Computed values

| Crystal | Space group | System | Method | Remark | Result | experimental value |
|---|---|---|---|---|---|---|
| wurtzite indium monoarsenide | P6₃mc | - | PET-OMat-S+D3(BJ) (machine-learned potential) | - | C44 21.02 GPa; VRH Poisson's ratio 0.297; aggregate compressional wave velocity V_P 3.946 km s⁻¹; shear sound speed (polycrystalline) 2.118 km s⁻¹; Debye temperature (elastic) 230.3 K | InAs (F-43m): Poisson's ratio 0.28 (polycrystal), longitudinal speed of sound 4.28 km/s, transverse speed of sound 2.35 km/s; InAs (zinc blende, F-43m): Debye temperature 247 K |
| SrCaCo4Ga4 | F222 | - | DFT (r2SCAN) | - | enthalpy of formation -0.15 eV per atom | - |
| monoclinic ordered Sr₀.₅Ca₀.₅TaNO₂ | Pm | - | AM05 | - | cell volume per atom 12.9 Å³/atom | - |
| orthorhombic TaPt | Pmma | (001) surface plane, film thickness 10.0 Å | DFT-PBEsol | - | theoretical band gap E_g 0.00 eV | bulk TaPt (phase not stated): band gap 0 eV (a metal, no gap) |
| tetragonal Zr₅Se₄ | I4/m | (001) surface plane, film thickness 7.2 Å | HISS | doubtful: it includes the strain energy of another functional's geometry | surface formation energy 1.31 J m⁻² | - |
| CuTa2O6 | P-1 | (001) surface, 17.8 Å film | DFT (r2SCAN) | not the ground state | surface formation energy 1.40 J m⁻² | - |
| triclinic Sr₂B₄SnPbS₁₂ | P-1 | - | DFT-PBEsol | - | enthalpy of formation -0.66 eV per atom | - |
| orthorhombic Al₃PAs₂ | Cmc2₁ | (110) surface plane, film thickness 11.9 Å | SevenNet-0 (machine-learned potential) | - | surface formation energy 0.63 J m⁻² | - |
| orthorhombic BaO₆Cl₂ | Fdd2 | S atom occupying a Cl lattice site (S_Cl), sublattice concentration 1/8 | B3PW91 | doubtful | theoretical widest band gap in the vicinity of the Fermi level 3.427 eV | - |
| rhombohedral Sc₄Rh₂CoPd | R-3m | - | DFT-PBEsol | - | cell volume per atom 16.1 Å³/atom | - |
| trigonal Nb₈CN₃ | P-3m1 | P atom occupying a N lattice site (P_N) (site 2 of 2), sublattice concentration 1/12 | HSE12 | - | D(E) averaged from about 0.4 eV below to about 0.4 eV above E_F 0.323 states/eV per atom | - |
| tetragonal ordered PbSe₀.₅Te₀.₅ | I4₁/amd | - | PET-OMat-S (machine-learned potential) | - | cell volume per atom 32.8 Å³/atom | - |